With TM, we obtain for a (100)-oriented surface of Au2CaSi2 (I4/mmm) (6.5 Å thick film) (remark: doubtful: it includes the strain energy of another functional's geometry) a surface energy of 1.19 J/m².
Calculations on a (010)-oriented surface of Zn3AuNi (P21/m) (3.7 Å thick film) with HSE06 hybrid DFT (remark: doubtful: it includes the strain energy of another functional's geometry) yield a surface energy of 1.11 J/m².
Calculations on the (11-20) surface of In4P3As (P3m1) (8.4 Å film) with DFT (PBEsol) yield a surface energy of 0.56 J/m².
Calculations on a (100)-oriented surface of GaZn3Pt4 (I4/mmm) (6.0 Å thick film) with HISS (remark: doubtful: it includes the strain energy of another functional's geometry) yield a surface energy of 1.72 J/m².
Calculations on a (110)-oriented surface of scandium monotelluride (P4/nmm) (8.4 Å thick film) with r2SCAN+SOC (remark: doubtful: it includes the strain energy of another functional's geometry) yield a surface energy of 0.42 J/m².
Calculations on a (10-10)-oriented surface of AlCo3Zr2 (P63/mmc) (8.7 Å thick film) with PET-OMat-S (machine-learned potential) yield a surface energy of 2.11 J/m².
With r2SCAN+rVV10, we obtain for a (010)-oriented surface of W2VSi6 (Immm) (11.7 Å thick film) (remark: doubtful: it includes the strain energy of another functional's geometry) a surface energy of 2.84 J/m².
Calculations on a (010)-oriented surface of Ga4CoIrSc2 (Amm2) (8.1 Å thick film) with HISS (remark: doubtful: it includes the strain energy of another functional's geometry) yield a surface energy of 1.81 J/m².
With r2SCAN meta-GGA, we obtain for a (10-10)-oriented surface of ZnZr6Sb2 (P-62m) (19.8 Å thick film) a surface energy of 1.68 J/m².
With TM, we obtain for a (110)-oriented surface of AgBSe2 (I-42d) (4.0 Å thick film) (remark: doubtful: it includes the strain energy of another functional's geometry) a surface energy of 0.23 J/m².
With r2SCAN+D3(BJ), we obtain for a (110)-oriented surface of zirconium monogermanide (Pnma) (6.8 Å thick film) a surface energy of 1.83 J/m².
With r2SCAN meta-GGA, we obtain for a (100)-oriented surface of Fr2AsOF5 (I4mm) (9.5 Å thick film) (remark: doubtful: the cell isn't fully relaxed) a surface energy of 0.16 J/m².
Calculations on a (010)-oriented surface of Pd2Y7Se2 (Imm2) (7.6 Å thick film) with HSE06 hybrid DFT (remark: doubtful: it includes the strain energy of another functional's geometry) yield a surface energy of 1.40 J/m².
Calculations on a (100)-oriented surface of HgMnRb2Cl6 (Fm-3m) (10.8 Å thick film) with DFT-LDA (remark: not the ground state; doubtful: it includes the strain energy of another functional's geometry) yield a surface energy of 0.38 J/m².
With r2SCAN+rVV10, we obtain for a (100)-oriented surface of Sn2RhNiLa (P4/nmm) (8.8 Å thick film) a surface energy of 1.39 J/m².
With WC, we obtain for a (11-20)-oriented surface of In2Ag3Au3 (P3m1) (7.4 Å thick film) (remark: doubtful: it includes the strain energy of another functional's geometry) a surface energy of 0.94 J/m².